When ordered MoS₀.₂₅Te₁.₇₅ in P3m1 is calculated with r²SCAN+rVV10 (remark: without LO-TO splitting), the top zone-centre optical mode is 372 1/cm. When tantalum trialuminide in Pm3̄m is calculated with HSE06 hybrid DFT, the electronic DOS in a window of about ±0.2 eV centered on the Fermi energy is 0.452 states/eV per atom and the average v_F is 6.615 10⁵ m/s. When LiNaSe₃Zr in C2/m (+1.6% (001) biaxial strain, out-of-plane dimension fixed) is calculated with PET-MAD-S 1.6 (machine-learned potential), the E_strained − E_unstrained is 3.497 meV per atom and the half-trace of the in-plane stress tensor (compression negative) is 1.512 GPa. When Al₄CuZn in I4₁/amd is calculated with r²SCAN+rVV10, the enthalpy of formation is -0.09 eV atom⁻¹.